Simulation summary

With r²SCAN, we obtain for a Zn atom (bonded to 5 O; to 4 O without the defect; 2.47 Å from the defect) at interstitial H (charge -1; as a hydroxyl; nearest metals Ga at 2.4 Å, Ga at 2.4 Å, Zn at 2.5 Å, In at 3.1 Å and In at 3.2 Å) in melt-quenched amorphous InGaZnO$_{4}$ (quench rate 3 K/ps) (remark: not checked against measurements; a learned potential made the glass; metals trap two of the electrons, and in HSE06 such forms are almost never as stable as charge +1; includes a lasting rearrangement of the glass; without the cell's charged background, about 0.2 eV higher per unit of positive charge; with the core hole its sign may differ) a ΔE$_{B}$(Zn 1s, initial state) with respect to the pristine-film Zn average of 0.00 eV and an initial-state chemical shift of the Zn 1s XPS binding energy from the same atom's defect-free value of -0.13 eV. With r²SCAN, we obtain for a Zn atom (bonded to 4 O; to 5 O without the defect; 2.08 Å from the defect) at an O vacancy (charge 0; the missing O was bonded to 2 In and 1 Zn; nearest metals In at 2.0 Å, Zn at 2.1 Å, In at 2.6 Å, In at 2.7 Å and Ga at 3.4 Å) in amorphous In-Ga-Zn oxide (In:Ga:Zn = 3:1:1) (remark: not checked against measurements; a learned potential made the glass; it may ionize in a larger cell; with the core hole its sign may differ) a ΔE$_{B}$(Zn 1s, initial state) with respect to the pristine-film Zn average of 0.71 eV and an initial-state chemical shift of the Zn 1s XPS binding energy from the same atom's defect-free value of 0.51 eV. Calculations on a Zn atom (bonded to 4 O; 2.42 Å from the defect) at interstitial H (charge +1; as a hydroxyl; nearest metals Zn at 2.3 Å, Zn at 2.4 Å, Zn at 2.5 Å, Zn at 2.7 Å and Zn at 2.7 Å) in a-GaZnO (Ga:Zn = 1:5) with r²SCAN (remark: not checked against measurements; a learned potential made the glass; includes a lasting rearrangement of the glass; without the cell's charged background, about 0.2 eV higher per unit of positive charge; with the core hole its sign may differ) yield a ΔE$_{B}$(Zn 1s, initial state) with respect to the pristine-film Zn average of 0.04 eV and an initial-state chemical shift of the Zn 1s XPS binding energy from the same atom's defect-free value of 0.03 eV. With r²SCAN, we obtain for a Zn atom (bonded to 4 O; to 5 O without the defect; 2.11 Å from the defect) at interstitial H (charge -1; as a hydroxyl; nearest metals Zn at 2.1 Å, Zn at 2.3 Å, Ga at 2.3 Å, In at 2.7 Å and In at 3.0 Å) in amorphous multicomponent oxide with In, Ga and Zn cations in a mole ratio of 2:1:1 (remark: not checked against measurements; a learned potential made the glass; it may ionize in a larger cell; metals trap two of the electrons, and in HSE06 such forms are almost never as stable as charge +1; without the cell's charged background, about 0.2 eV higher per unit of positive charge; with the core hole its sign may differ) a ΔE$_{B}$(Zn 1s, initial state) with respect to the pristine-film Zn average of 0.20 eV and an initial-state chemical shift of the Zn 1s XPS binding energy from the same atom's defect-free value of 0.49 eV. With r²SCAN, we obtain for a Zn atom (bonded to 4 O; 3.59 Å from the defect) at an O vacancy holding one H (charge +1; as H on metal; the missing O was bonded to 3 Ga; nearest metals Ga at 1.9 Å, Ga at 2.3 Å, Ga at 2.3 Å, Zn at 2.5 Å and Ga at 3.4 Å) in amorphous multicomponent oxide with In, Ga and Zn cations in a mole ratio of 1:2:1 (remark: not checked against measurements; a learned potential made the glass; without the cell's charged background, about 0.2 eV higher per unit of positive charge; with the core hole its sign may differ) a ΔE$_{B}$(Zn 1s, initial state) with respect to the pristine-film Zn average of 0.34 eV and an initial-state chemical shift of the Zn 1s XPS binding energy from the same atom's defect-free value of -0.01 eV. Calculations on a Zn atom (bonded to 4 O; 3.93 Å from the defect) at an O vacancy (charge +2; the missing O was bonded to 2 In, 1 Ga and 1 Zn; nearest metals In at 2.3 Å, In at 2.3 Å, Zn at 2.5 Å, Ga at 2.9 Å and In at 3.3 Å) in amorphous multicomponent oxide with In, Ga and Zn cations in a mole ratio of 5:1:3 with r²SCAN (remark: not checked against measurements; a learned potential made the glass; the structure isn't a minimum in HSE06; includes a lasting rearrangement of the glass; without the cell's charged background, about 0.2 eV higher per unit of positive charge; with the core hole its sign may differ) yield a ΔE$_{B}$(Zn 1s, initial state) with respect to the pristine-film Zn average of -0.16 eV and an initial-state chemical shift of the Zn 1s XPS binding energy from the same atom's defect-free value of -0.16 eV. Calculations on a Zn atom (neighbours O at 1.98, 2.00 and 2.12 Å; H at 1.62 Å; nearest metal In at 3.02 Å; 1.62 Å from the defect) at an O vacancy holding one H (charge +1; as H on metal; the missing O was bonded to 3 In and 1 Zn; nearest metals In at 1.9 Å, Zn at 2.0 Å, In at 2.5 Å, In at 3.1 Å and Zn at 3.5 Å) in amorphous multicomponent oxide with In, Ga and Zn cations in a mole ratio of 4:2:3 with r²SCAN (remark: not checked against measurements; a learned potential made the glass; without the cell's charged background, about 0.2 eV higher per unit of positive charge; with the core hole its sign may differ) yield a ΔE$_{B}$(Zn 1s, initial state) with respect to the pristine-film Zn average of 0.85 eV and an initial-state chemical shift of the Zn 1s XPS binding energy from the same atom's defect-free value of 0.47 eV. Calculations on a Zn atom (bonded to 4 O; 4.00 Å from the defect) at an O vacancy (charge +2; the missing O was bonded to 2 In and 1 Zn; nearest metals In at 2.1 Å, In at 2.4 Å, Zn at 2.7 Å, Ga at 3.1 Å and Zn at 3.4 Å) in amorphous In-Ga-Zn oxide (In:Ga:Zn = 2:1:2) with r²SCAN (remark: not checked against measurements; a learned potential made the glass; without the cell's charged background, about 0.2 eV higher per unit of positive charge; with the core hole its sign may differ) yield a ΔE$_{B}$(Zn 1s, initial state) with respect to the pristine-film Zn average of 0.33 eV and an initial-state chemical shift of the Zn 1s XPS binding energy from the same atom's defect-free value of 0.22 eV. Calculations on a Zn atom (bonded to 4 O; 3.98 Å from the defect) at an O vacancy (charge 0; the missing O was bonded to 2 In and 2 Zn; nearest metals Zn at 1.6 Å, In at 2.0 Å, Zn at 2.1 Å, In at 2.3 Å and Zn at 3.4 Å) in a-InZnO (In:Zn = 1:1) with r²SCAN (remark: not checked against measurements; a learned potential made the glass; it may ionize in a larger cell; with the core hole its sign may differ) yield a ΔE$_{B}$(Zn 1s, initial state) with respect to the pristine-film Zn average of 0.13 eV and an initial-state chemical shift of the Zn 1s XPS binding energy from the same atom's defect-free value of 0.02 eV. With r²SCAN, we obtain for a Zn atom (bonded to 4 O; 3.01 Å from the defect) at an O vacancy holding one H (charge +1; as H on metal; the missing O was bonded to 2 In and 2 Zn; nearest metals Zn at 1.8 Å, In at 2.2 Å, In at 2.4 Å, Zn at 2.6 Å and Zn at 3.0 Å) in a-InZnO (In:Zn = 1:3) (remark: not checked against measurements; a learned potential made the glass; without the cell's charged background, about 0.2 eV higher per unit of positive charge; with the core hole its sign may differ) a ΔE$_{B}$(Zn 1s, initial state) with respect to the pristine-film Zn average of 0.70 eV and an initial-state chemical shift of the Zn 1s XPS binding energy from the same atom's defect-free value of 0.01 eV. Calculations on a Zn atom (bonded to 4 O; 2.53 Å from the defect) at interstitial H (charge -1; as a hydroxyl; nearest metals Ga at 2.4 Å, Zn at 2.5 Å, Zn at 2.5 Å, In at 2.5 Å and Zn at 2.6 Å) in amorphous multicomponent oxide with In, Ga and Zn cations in a mole ratio of 2:1:3 with r²SCAN (remark: not checked against measurements; a learned potential made the glass; it may ionize in a larger cell; metals trap two of the electrons, and in HSE06 such forms are almost never as stable as charge +1; includes a lasting rearrangement of the glass; without the cell's charged background, about 0.2 eV higher per unit of positive charge; with the core hole its sign may differ) yield a ΔE$_{B}$(Zn 1s, initial state) with respect to the pristine-film Zn average of 0.03 eV and an initial-state chemical shift of the Zn 1s XPS binding energy from the same atom's defect-free value of 0.25 eV. Calculations on a Zn atom (bonded to 6 O; to 5 O without the defect; 2.51 Å from the defect) at interstitial H (charge -1; as a hydroxyl; nearest metals Zn at 2.5 Å, Zn at 2.5 Å, Zn at 2.6 Å, Ga at 2.7 Å and In at 2.8 Å) in amorphous multicomponent oxide with In, Ga and Zn cations in a mole ratio of 1:1:2 with r²SCAN (remark: not checked against measurements; a learned potential made the glass; metals trap two of the electrons, and in HSE06 such forms are almost never as stable as charge +1; includes a lasting rearrangement of the glass; without the cell's charged background, about 0.2 eV higher per unit of positive charge; with the core hole its sign may differ) yield a ΔE$_{B}$(Zn 1s, initial state) with respect to the pristine-film Zn average of -0.26 eV and an initial-state chemical shift of the Zn 1s XPS binding energy from the same atom's defect-free value of -0.24 eV. With r²SCAN, we obtain for a Zn atom (bonded to 4 O; 3.76 Å from the defect) (the lower in shift of 2 such) at an O vacancy (charge 0; the missing O was bonded to 1 In, 1 Ga and 2 Zn; nearest metals Ga at 1.7 Å, Zn at 1.7 Å, Zn at 1.9 Å, In at 2.8 Å and Ga at 3.5 Å) in amorphous multicomponent oxide with In, Ga and Zn cations in a mole ratio of 1:3:6 (remark: not checked against measurements; a learned potential made the glass; with the core hole its sign may differ) a ΔE$_{B}$(Zn 1s, initial state) with respect to the pristine-film Zn average of -0.15 eV and an initial-state chemical shift of the Zn 1s XPS binding energy from the same atom's defect-free value of -0.07 eV. With r²SCAN, we obtain for a Zn atom (bonded to 5 O; 3.02 Å from the defect) at interstitial H (charge -1; as H on metal; nearest metals In at 1.8 Å, Zn at 1.8 Å, In at 2.8 Å, Zn at 2.8 Å and Zn at 3.0 Å) in amorphous In-Ga-Zn oxide (In:Ga:Zn = 3:1:2) (remark: not checked against measurements; a learned potential made the glass; usually not the lowest form at this charge; includes a lasting rearrangement of the glass; without the cell's charged background, about 0.2 eV higher per unit of positive charge; with the core hole its sign may differ) a ΔE$_{B}$(Zn 1s, initial state) with respect to the pristine-film Zn average of -0.04 eV and an initial-state chemical shift of the Zn 1s XPS binding energy from the same atom's defect-free value of -0.12 eV. With r²SCAN, we obtain for a Zn atom (bonded to 4 O; 3.50 Å from the defect) (the higher in shift of 2 such) at an O vacancy holding one H (charge -1; as H on metal; the missing O was bonded to 3 Ga; nearest metals Ga at 1.4 Å, In at 2.1 Å, Zn at 2.4 Å, Ga at 3.3 Å and Ga at 3.4 Å) in amorphous multicomponent oxide with In, Ga and Zn cations in a mole ratio of 1:3:2 (remark: not checked against measurements; a learned potential made the glass; metals trap two of the electrons, and in HSE06 such forms are almost never as stable as charge +1; without the cell's charged background, about 0.2 eV higher per unit of positive charge; with the core hole its sign may differ) a ΔE$_{B}$(Zn 1s, initial state) with respect to the pristine-film Zn average of 0.53 eV and an initial-state chemical shift of the Zn 1s XPS binding energy from the same atom's defect-free value of 0.04 eV. With r²SCAN, we obtain for a Zn atom (bonded to 3 O and 1 H; to 4 O without the defect; 1.74 Å from the defect) at an O vacancy holding one H (charge -1; as H on metal; the missing O was bonded to 1 Ga and 2 Zn; nearest metals Ga at 1.9 Å, Zn at 2.0 Å, Zn at 2.5 Å, Zn at 3.5 Å and Zn at 3.6 Å) in amorphous In-Ga-Zn oxide (In:Ga:Zn = 1:1:4) (remark: not checked against measurements; a learned potential made the glass; metals trap two of the electrons, and in HSE06 such forms are almost never as stable as charge +1; includes a lasting rearrangement of the glass; without the cell's charged background, about 0.2 eV higher per unit of positive charge; with the core hole its sign may differ) a ΔE$_{B}$(Zn 1s, initial state) with respect to the pristine-film Zn average of 0.62 eV and an initial-state chemical shift of the Zn 1s XPS binding energy from the same atom's defect-free value of 0.93 eV. Calculations on a Zn atom (bonded to 4 O; 3.57 Å from the defect) at an O vacancy holding one H (charge +1; as H on metal; the missing O was bonded to 1 In and 3 Zn; nearest metals Zn at 1.6 Å, Zn at 2.3 Å, In at 2.3 Å, Zn at 2.9 Å and Zn at 3.6 Å) in a-InZnO (In:Zn = 1:2) with r²SCAN (remark: not checked against measurements; a learned potential made the glass; includes a lasting rearrangement of the glass; without the cell's charged background, about 0.2 eV higher per unit of positive charge; with the core hole its sign may differ) yield a ΔE$_{B}$(Zn 1s, initial state) with respect to the pristine-film Zn average of -0.13 eV and an initial-state chemical shift of the Zn 1s XPS binding energy from the same atom's defect-free value of 0.02 eV. With r²SCAN, we obtain for a Zn atom (bonded to 4 O; 3.90 Å from the defect) at interstitial H (charge -1; as H on metal; nearest metals Zn at 1.7 Å, Ga at 1.7 Å, Ga at 3.1 Å, Ga at 3.4 Å and Zn at 3.5 Å) in amorphous multicomponent oxide with In, Ga and Zn cations in a mole ratio of 2:2:1 (remark: not checked against measurements; a learned potential made the glass; usually not the lowest form at this charge; without the cell's charged background, about 0.2 eV higher per unit of positive charge; with the core hole its sign may differ) a ΔE$_{B}$(Zn 1s, initial state) with respect to the pristine-film Zn average of 0.21 eV and an initial-state chemical shift of the Zn 1s XPS binding energy from the same atom's defect-free value of -0.27 eV. Calculations on a Zn atom (bonded to 4 O; 2.69 Å from the defect) (the higher in shift of 2 such) at interstitial H (charge -1; as H on metal; nearest metals Zn at 1.6 Å, Zn at 1.7 Å, Zn at 2.7 Å, Zn at 2.7 Å and Zn at 2.8 Å) in a-InZnO (In:Zn = 1:5) with r²SCAN (remark: not checked against measurements; a learned potential made the glass; usually not the lowest form at this charge; without the cell's charged background, about 0.2 eV higher per unit of positive charge; with the core hole its sign may differ) yield a ΔE$_{B}$(Zn 1s, initial state) with respect to the pristine-film Zn average of -0.05 eV and an initial-state chemical shift of the Zn 1s XPS binding energy from the same atom's defect-free value of -0.14 eV. Calculations on a Zn atom (bonded to 4 O; 2.90 Å from the defect) at an O vacancy (charge 0; the missing O was bonded to 1 In, 1 Ga and 2 Zn; nearest metals Ga at 1.5 Å, In at 2.0 Å, Zn at 2.1 Å, Zn at 2.8 Å and Zn at 2.9 Å) in amorphous In-Ga-Zn oxide (In:Ga:Zn = 5:1:6) with r²SCAN (remark: not checked against measurements; a learned potential made the glass; with the core hole its sign may differ) yield a ΔE$_{B}$(Zn 1s, initial state) with respect to the pristine-film Zn average of -0.04 eV and an initial-state chemical shift of the Zn 1s XPS binding energy from the same atom's defect-free value of -0.03 eV. With r²SCAN, we obtain for a Zn atom (with a share of the trapped electrons; neighbours O at 1.94 and 2.04 Å; nearest metal Zn at 2.33 Å; 2.61 Å from the defect) at interstitial H (charge -1; as a hydroxyl; nearest metals Zn at 2.4 Å, Zn at 2.5 Å, Zn at 2.6 Å, Zn at 2.8 Å and Ga at 2.8 Å) in a-GaZnO (Ga:Zn = 2:1) (remark: not checked against measurements; a learned potential made the glass; metals trap two of the electrons, and in HSE06 such forms are almost never as stable as charge +1; includes a lasting rearrangement of the glass; without the cell's charged background, about 0.2 eV higher per unit of positive charge; with the core hole its sign may differ) a ΔE$_{B}$(Zn 1s, initial state) with respect to the pristine-film Zn average of 0.52 eV and an initial-state chemical shift of the Zn 1s XPS binding energy from the same atom's defect-free value of 0.54 eV.